Computed values

Meep, on PBEsol gives RuO2 (P42/mnm) (gap: HSE06) a reticle-induced offset in best focus between two pitches of 9.9 nm and a photomask dense-line image contrast of 100 %. an index that was given by hand gives double perovskite Ca2FeOsO6 (P21/c) (gap: HSE06) (remark: with an index that was given by hand) a reticle-induced offset in best focus between two pitches of 12.7 nm, a thickness for OD 3 at 193 nm of 111 nm, a photomask dense-line image contrast of 99.7 %, a Re(ñ) of the film at 193 nm of 3.40 and a k_film(193 nm) of 0.89. an index that was given by hand gives YZrN2 (R-3m) (gap: HSE06) (remark: with an index that was given by hand) a reticle-induced offset in best focus between two pitches of 6.2 nm, a thickness for OD 3 at 193 nm of 86 nm, a photomask dense-line image contrast of 98.8 % and a Re(ñ) of the film at 193 nm of 1.66. Meep, on PBEsol gives P4TiW3 (Pm, #6) (gap: HSE06) a reticle-induced offset in best focus between two pitches of 5.4 nm and a photomask dense-line image contrast of 95.6 %. an index that was given by hand predicts that BTiW (Cmcm, #63) (gap: HSE06) (remark: with an index that was given by hand) has a reticle-induced offset in best focus between two pitches of 11.5 nm, a thickness for OD 3 at 193 nm of 41 nm, a photomask dense-line image contrast of 91.1 %, a Re(ñ) of the film at 193 nm of 1.26 and a k_film(193 nm) of 2.69. an index that was given by hand gives Pd3AgBi (P21/m) (gap: HSE06) (remark: with an index that was given by hand) a reticle-induced offset in best focus between two pitches of 11.4 nm, a thickness for OD 3 at 193 nm of 65 nm, a photomask dense-line image contrast of 93.9 %, a Re(ñ) of the film at 193 nm of 1.16 and a k_film(193 nm) of 1.72. Meep, on r²SCAN predicts that AlAu2Zr (Fm-3m, #225) (gap: HSE06) has a reticle-induced offset in best focus between two pitches of 6.4 nm and a photomask dense-line image contrast of 94.9 %. Meep, on r²SCAN gives CuSc2Si3 (Fmmm, #69) (gap: HSE06) a reticle-induced offset in best focus between two pitches of 9.2 nm and a photomask dense-line image contrast of 92.5 %. Meep, on r²SCAN gives B6CaW2 (Immm, #71) (gap: HSE06) a reticle-induced offset in best focus between two pitches of 5.2 nm and a photomask dense-line image contrast of 97.8 %. an index that was given by hand gives NaIr2GaAs (P4/nmm) (gap: HSE06) (remark: with an index that was given by hand) a reticle-induced offset in best focus between two pitches of 10.0 nm, a thickness for OD 3 at 193 nm of 68 nm, a photomask dense-line image contrast of 99.8 %, a Re(ñ) of the film at 193 nm of 4.60 and a k_film(193 nm) of 1.39. Meep, on r²SCAN predicts that Sb2SrZn2 (P-3m1, #164) (gap: HSE06) has a reticle-induced offset in best focus between two pitches of 15.7 nm and a photomask dense-line image contrast of 92.6 %. Meep, on PBEsol predicts that AuSiY (P6_3mc, #186) (gap: HSE06) has a reticle-induced offset in best focus between two pitches of 10.2 nm and a photomask dense-line image contrast of 93.1 %. Meep, on r²SCAN gives GaOSc3 (Pm-3m, #221) (gap: HSE06) a reticle-induced offset in best focus between two pitches of 14.2 nm and a photomask dense-line image contrast of 92.7 %. Meep, on r²SCAN gives Ni3InH (Pm-3m) (gap: HSE06) a reticle-induced offset in best focus between two pitches of 5.8 nm and a photomask dense-line image contrast of 97.7 %. Meep, on r²SCAN gives Fe2Rh5Si (Pbam, #55) (gap: HSE06) a reticle-induced offset in best focus between two pitches of 8.7 nm and a photomask dense-line image contrast of 94.8 %. an index that was given by hand predicts that CoRu5Sc6 (Immm, #71) (gap: HSE06) (remark: with an index that was given by hand) has a reticle-induced offset in best focus between two pitches of 6.7 nm, a thickness for OD 3 at 193 nm of 40 nm, a photomask dense-line image contrast of 93.5 %, a Re(ñ) of the film at 193 nm of 2.00 and a k_film(193 nm) of 2.64. an index that was given by hand gives Hf2PbZr (Cmcm, #63) (gap: HSE06) (remark: with an index that was given by hand) a reticle-induced offset in best focus between two pitches of 11.4 nm, a thickness for OD 3 at 193 nm of 53 nm, a photomask dense-line image contrast of 92.6 %, a Re(ñ) of the film at 193 nm of 1.20 and a k_film(193 nm) of 2.10. Meep, on r²SCAN gives Os2Si2Y (I4/mmm, #139) (gap: HSE06) a reticle-induced offset in best focus between two pitches of 5.1 nm and a photomask dense-line image contrast of 96.8 %. Meep, on r²SCAN predicts that Al8Fe4Lu (I4/mmm, #139) (gap: HSE06) has a reticle-induced offset in best focus between two pitches of 10.8 nm and a photomask dense-line image contrast of 91.2 %. Meep, on r²SCAN+rVV10 predicts that Ni7Ta3 (P-1, #2) (gap: HSE06) has a reticle-induced offset in best focus between two pitches of 11.5 nm and a photomask dense-line image contrast of 92.1 %. Meep, on r²SCAN gives Cu2HfGa (P63/mmc) (gap: HSE06) a reticle-induced offset in best focus between two pitches of 8.9 nm and a photomask dense-line image contrast of 93.5 %. an index that was given by hand predicts that Mn3NiP2 (Pmc2_1, #26) (gap: HSE06) (remark: with an index that was given by hand) has a reticle-induced offset in best focus between two pitches of 8.8 nm, a thickness for OD 3 at 193 nm of 44 nm, a photomask dense-line image contrast of 92.5 %, a Re(ñ) of the film at 193 nm of 1.55 and a k_film(193 nm) of 2.43. an index that was given by hand predicts that BaBi2Pb2 (R-3m, #166) (gap: HSE06) (remark: with an index that was given by hand) has a reticle-induced offset in best focus between two pitches of 15.7 nm, a thickness for OD 3 at 193 nm of 80 nm, a photomask dense-line image contrast of 94.8 %, a Re(ñ) of the film at 193 nm of 0.87 and a k_film(193 nm) of 1.43. an index that was given by hand predicts that Ca3Ni4Si4 (I-43m, #217) (gap: HSE06) (remark: with an index that was given by hand) has a reticle-induced offset in best focus between two pitches of 8.8 nm, a thickness for OD 3 at 193 nm of 54 nm, a photomask dense-line image contrast of 93.9 %, a Re(ñ) of the film at 193 nm of 1.46 and a k_film(193 nm) of 2.01.